Computed values

| formula | space group | case | theory | remark | midgap formation energy [eV] |
|---|---|---|---|---|---|
| Sc2O2S | P63/mmc, #194 | H_{i}, in the growth that favours it most | r2SCAN with HSE06 band edges | - | 1.94 |
| 2H-WS2 | P63/mmc, #194 | N_{S}, in the growth that favours it most | r2SCAN+rVV10 with HSE06 band edges | - | 0.86 |
| Y2O2(O2) | C2/m, #12 | H_{i}, in equilibrium with the phases into which the crystal would decompose | r2SCAN with HSE06 band edges | further charges may be stable | 1.37 |
| Bi12SiO20 | I23 | Bi vacancy, in the growth that favours it most | r2SCAN with HSE06 band edges | - | 1.87 |
| La5O2NS4 | C2/m, #12 | C_{O}, site 4i at 0.5 0 0.09, in the growth that favours it most | r2SCAN with HSE06 band edges | further charges may be stable | 3.36 |
| MgZnSeS | R3m, #160 | S_{Se}, in the growth that favours it most | r2SCAN with HSE06 band edges | - | 0.12 |
| Ca2AuSb | Fm-3m, #225 | V_{Au}, in the growth that favours it most | r2SCAN+rVV10 with HSE06 band edges | - | 0.62 |
| Na2AuSb | Cmcm | Te on Sb's site, in the growth that favours it most | r2SCAN+rVV10 with HSE06 band edges | further charges may be stable | 0.46 |
| LaSeF | P63/mmc, #194 | S_{F}, in the growth that favours it most | r2SCAN with HSE06 band edges | - | 1.91 |
| YIn3S6 | P21/m, #11 | Mg_{In}, site 2e at 0.6 0.25 0.17, in the growth that favours it most | r2SCAN with HSE06 band edges | - | 0.21 |
| CuMg2AlSe4 | I-42m | Er on Cu's site, in the growth that favours it most | r2SCAN with HSE06 band edges | - | 2.59 |
| příbramite (CuSbSe2) | Pnma | F on Se's site, site 4c at 0.38 0.25 0.6, in the growth that favours it most | r2SCAN+rVV10 with HSE06 band edges | - | 1.25 |
| Ruddlesden-Popper SrLa2Al2O7 | - | H_{i}, in the growth that favours it most | r2SCAN with HSE06 band edges | - | 1.10 |
| SrCuAs | P63/mmc, #194 | Se_{As}, in the growth that favours it most | r2SCAN with HSE06 band edges | - | 1.74 |
| Ba4Zr3TiO12 | I4mm, #107 | V_{O}, site 2a at 0 0 -0.0, in the growth that favours it most | r2SCAN with HSE06 band edges | further charges may be stable; By its imaginary polar vibration the perfect crystal would distort at 0 K, and these numbers are for the undistorted form | -2.48 |
| MgIn2SnAs4 | I-42m | V on Sn's site, in the growth that favours it most | r2SCAN+rVV10 with HSE06 band edges | - | 1.68 |
| SbAsSe3 | Pnma, #62 | Sn_{As}, in the growth that favours it most | r2SCAN+rVV10 with HSE06 band edges | further charges may be stable | 0.11 |
| Rb2PbO3 | Pnma | O vacancy, site 8d at 0.01 0.12 0.73, in the growth that favours it most | r2SCAN with HSE06 band edges | further charges may be stable | 0.79 |
| Ba4Ti3O10 | Fmm2 | Ba vacancy, site 8c at 0 0.2 0.0, in the growth that favours it most | r2SCAN with HSE06 band edges | further charges may be stable | 1.18 |
| pyrite-type MgSe2 | - | V_{Se}, in the growth that favours it most | r2SCAN with HSE06 band edges | - | 1.28 |
| BaMo4O8(PO4)2 | I-42m, #121 | Cl_{O}, site 8i at 0.14 0.14 0.22, in the growth that favours it most | r2SCAN with HSE06 band edges | further charges may be stable | 1.55 |
| double perovskite Sr2MgWO6 | I4/m, #87 | F_{O}, site 8h at 0.22 0.29 0, in the growth that favours it most | r2SCAN with HSE06 band edges | further charges may be stable | -0.56 |
| Mg2InSbN4 | Pmn21, #31 | Zn_{In}, in equilibrium with the phases into which the crystal would decompose | r2SCAN with HSE06 band edges | - | 1.50 |
| stannite Cu2ZnSiS4 | I-42m, #121 | V_{Zn}, in the growth that favours it most | r2SCAN with HSE06 band edges | further charges may be stable | 0.15 |